Compound, Symmetry, System, Method, Remark, Result
cubic boron monoarsenide, -, "Ge_B center, +1 charge state, 1 × 10²⁰ defects per cm³, excluding phonon scattering by free carriers", r²SCAN + T-matrix and Boltzmann transport, this method missed its lab check on dopants that give free carriers, "κ_L (300 K, defect mass perturbation only) 232 W/mK; LTC at 300 K with the defect modelled solely by changes in interatomic force constants 295 W/mK"
3C-carborundum, #216, "O_C center, +2 charge state, excluding phonon scattering by free carriers", HSE06 (partly with r²SCAN force constants) + T-matrix and Boltzmann transport, the same calculation in r2SCAN missed its lab check on dopants that give free carriers; the defect's scattering is probably a little low; may not be converged in the phonon mesh, lattice heat conductivity for 1 × 10¹⁷ defects per cubic centimetre at 300 K 540 W/mK; lattice thermal conductivity at 300 K for a defect concentration of 1 × 10¹⁸ cm⁻³ 531 W/mK; lattice heat conductivity for 1 × 10¹⁹ defects per cubic centimeter at 300 K 473 W/mK; lattice heat conductivity for 1 × 10²⁰ defects per cubic centimetre at 300 K 303 W/mK; lattice thermal conductivity at 300 K for a defect concentration of 1 × 10²¹ cm⁻³ 143 W/mK
ZnInGaO4 (IGZO), #160, "Be_Zn center, ordered structural model, uncharged defects at 1 × 10²⁶ m⁻³, orientation-averaged", PBEsol (partly with r²SCAN force constants) + T-matrix and Boltzmann transport, "the same calculation in r2SCAN missed its lab check; the real, disordered material conducts heat much less well", "κ_L (300 K, defect mass perturbation only) 21.8 W/mK; LTC at 300 K with the defect modelled solely by changes in interatomic force constants 21.6 W/mK"
C, Fd-3m, "F on C's site, charge +1, no free-carrier scattering", HSE06 (partly with r²SCAN force constants) + T-matrix and Boltzmann transport, "the same calculation in r2SCAN missed its lab check on dopants that give free carriers; from a small supercell, whose images affect the defect strongly", lattice heat conductivity for 1 × 10¹⁷ defects per cubic centimetre at 300 K 2590 W/mK; lattice thermal conductivity at 300 K for a defect concentration of 1 × 10¹⁸ cm⁻³ 2430 W/mK; lattice heat conductivity for 1 × 10¹⁹ defects per cubic centimeter at 300 K 1690 W/mK; lattice heat conductivity for 1 × 10²⁰ defects per cubic centimetre at 300 K 673 W/mK
ZB gallium monoarsenide, -, "Pb_Ga center, +1 charge state, excluding phonon scattering by free carriers", PBEsol (partly with r²SCAN force constants) + T-matrix and Boltzmann transport, "the same calculation in r2SCAN missed its lab check on dopants that give free carriers; the defect's scattering is probably a little low; from a small supercell, whose images affect the defect strongly", lattice heat conductivity for 1 × 10¹⁷ defects per cubic centimetre at 300 K 35.8 W/mK; lattice thermal conductivity at 300 K for a defect concentration of 1 × 10¹⁸ cm⁻³ 35.1 W/mK; lattice heat conductivity for 1 × 10¹⁹ defects per cubic centimeter at 300 K 30.9 W/mK; lattice heat conductivity for 1 × 10²⁰ defects per cubic centimetre at 300 K 20.8 W/mK; lattice thermal conductivity at 300 K for a defect concentration of 1 × 10²¹ cm⁻³ 9.18 W/mK
AlSb (aluminium antimonide), #216, "B_Sb center, -2 charge state, 1 × 10²⁰ defects per cm³, excluding phonon scattering by free carriers", PBEsol (partly with r²SCAN force constants) + T-matrix and Boltzmann transport, the same calculation in r2SCAN missed its lab check on dopants that give free carriers; the defect's scattering is probably a little low, LTC at 300 K with the defect modelled solely by changes in interatomic force constants 28.2 W/mK
bixbyite diindium trioxide, #206, "As_In center, In(S6) site, q = +2, without phonon-carrier scattering, n_def = 1e20 cm⁻³", r²SCAN + T-matrix and Boltzmann transport, this method missed its lab check on dopants that give free carriers; the defect's scattering is probably a little low, phonon thermal conductivity at 300 K with mean free paths limited to 20 nm by boundary scattering 3.52 W/mK; phonon thermal conductivity at 300 K with mean free paths limited to 100 nm by boundary scattering 5.85 W/mK; phonon thermal conductivity at 300 K with mean free paths limited to 1000 nm by boundary scattering 9.87 W/mK
monoclinic gallium sesquioxide, -, "Be_Ga center, tet. Ga site, q = -1, defect conc. 1E20 cm-3, carrier-phonon scattering omitted, cell edges b < c < a", PBEsol (partly with r²SCAN force constants) + T-matrix and Boltzmann transport, the same calculation in r2SCAN missed its lab check on dopants that give free carriers; the defect's scattering is probably a little low; the change in the bonds probably reaches beyond the atoms calculated, "a-axis phonon thermal conductivity at 300 K 12.0 W/mK; κ_ph (∥ b, T = 300 K) 19.4 W/mK; lattice thermal conductivity κ_L along c* at 300 K 15.7 W/mK"
w-aluminium nitride, -, "Ni_i center, direction-averaged, at a neutral defect density of 1e20 cm^-3", HSE06 (partly with r²SCAN force constants) + T-matrix and Boltzmann transport, the same calculation in r2SCAN missed its lab check, lattice thermal conductivity κ_L at 300 K with the defect modeled as a massless force-constant perturbation 220 W/mK
wurtzite indium mononitride, #186, "Sb_In center, defects of charge +2, no scattering by free electrons or holes, mean over crystal directions", PBEsol (partly with r²SCAN force constants) + T-matrix and Boltzmann transport, the same calculation in r2SCAN missed its lab check on dopants that give free carriers; the defect's scattering is probably a little low; the host's gap nearly or wholly closes in this functional, lattice heat conductivity for 1 × 10¹⁷ defects per cubic centimetre at 300 K 112 W/mK; lattice thermal conductivity at 300 K for a defect concentration of 1 × 10¹⁸ cm⁻³ 111 W/mK; lattice heat conductivity for 1 × 10¹⁹ defects per cubic centimeter at 300 K 105 W/mK; lattice heat conductivity for 1 × 10²⁰ defects per cubic centimetre at 300 K 76.9 W/mK; lattice thermal conductivity at 300 K for a defect concentration of 1 × 10²¹ cm⁻³ 35.3 W/mK
zinc-blende indium monoarsenide, #216, "Ta_In center, +2 charge state, excluding phonon scattering by free carriers", r²SCAN + T-matrix and Boltzmann transport, this method missed its lab check on dopants that give free carriers; the defect's scattering is probably a little low; the change in the bonds probably reaches beyond the atoms calculated; the host's gap nearly or wholly closes in this functional, lattice heat conductivity for 1 × 10¹⁷ defects per cubic centimetre at 300 K 24.1 W/mK; lattice thermal conductivity at 300 K for a defect concentration of 1 × 10¹⁸ cm⁻³ 23.9 W/mK; lattice heat conductivity for 1 × 10¹⁹ defects per cubic centimeter at 300 K 21.8 W/mK; lattice heat conductivity for 1 × 10²⁰ defects per cubic centimetre at 300 K 13.6 W/mK; lattice thermal conductivity at 300 K for a defect concentration of 1 × 10²¹ cm⁻³ 5.75 W/mK
zinc-blende GaP, F-43m, "Si on Ga's site, charge +1, no free-carrier scattering, 1e20 defects/cm³", r²SCAN + T-matrix and Boltzmann transport, this method missed its lab check on dopants that give free carriers; the defect's scattering is probably a little low, phonon thermal conductivity at 300 K with mean free paths limited to 20 nm by boundary scattering 6.92 W/mK; phonon thermal conductivity at 300 K with mean free paths limited to 100 nm by boundary scattering 17.1 W/mK; phonon thermal conductivity at 300 K with mean free paths limited to 1000 nm by boundary scattering 41.4 W/mK
α-aluminum(III) oxide, #167, "As_O center, q = +5, As relaxed into a vacancy–As_i-like complex, phonon–electron scattering omitted, n_def = 1 × 10^20 cm^-3, directional avg.", HSE06 (partly with r²SCAN force constants) + T-matrix and Boltzmann transport, "the same calculation in r2SCAN missed its lab check on dopants that give free carriers; the defect's scattering is probably a little low; rough, as an atom is too loosely held to be harmonic", LTC at 300 K with the defect modelled solely by changes in interatomic force constants 21.9 W/mK
rutile germanium(IV) oxide, #136, "Sn_Ge center, direction-averaged, at a neutral defect density of 1e20 cm^-3", r²SCAN + T-matrix and Boltzmann transport, this method missed its lab check, phonon thermal conductivity at 300 K with mean free paths limited to 20 nm by boundary scattering 14.0 W/mK; phonon thermal conductivity at 300 K with mean free paths limited to 100 nm by boundary scattering 24.5 W/mK; phonon thermal conductivity at 300 K with mean free paths limited to 1000 nm by boundary scattering 37.3 W/mK
zinc-blende aluminium arsenide, -, "F_As center, charge state +2, off-center F, free-carrier scattering neglected, defect concentration 1×10²⁰ cm⁻³", r²SCAN + T-matrix and Boltzmann transport, this method missed its lab check on dopants that give free carriers, "κ_L (300 K, defect mass perturbation only) 60.9 W/mK"
monoclinic hafnium(IV) oxide, #14, "Ca_Hf center, defects of charge -2, no scattering by free electrons or holes, mean over crystal directions", r²SCAN + T-matrix and Boltzmann transport, this method missed its lab check on dopants that give free carriers; the defect's scattering is probably a little low; the host's anharmonic force constants fit less well than usual, lattice heat conductivity for 1 × 10¹⁷ defects per cubic centimetre at 300 K 13.0 W/mK; lattice thermal conductivity at 300 K for a defect concentration of 1 × 10¹⁸ cm⁻³ 13.0 W/mK; lattice heat conductivity for 1 × 10¹⁹ defects per cubic centimeter at 300 K 12.8 W/mK; lattice heat conductivity for 1 × 10²⁰ defects per cubic centimetre at 300 K 11.5 W/mK; lattice thermal conductivity at 300 K for a defect concentration of 1 × 10²¹ cm⁻³ 7.11 W/mK